DFT results

Calculations on S_Se (3-fold site) in a sheet of Bi₂Se₂Te (25% S doping) with r2SCAN+D4 (remark: doubtful) yield an ionization potential (IP) of 5.64 eV. Calculations on RuSeTe(0 1 0) [P2₁/c] (12.3 Å thick) with HISS+SOC yield an ionization potential (IP) of 5.37 eV. With HSE06+D3, we obtain for a free-standing 2D crystal of ScBr₃ [R-3] (layer count 3) (remark: doubtful: the cell may not be fully relaxed) an ionization potential (IP) of 8.11 eV. With LDA, we obtain for K₂RbH₂F(1 1 0) [I4/mmm] (5.6 Å thick) an ionization potential (IP) of 3.53 eV.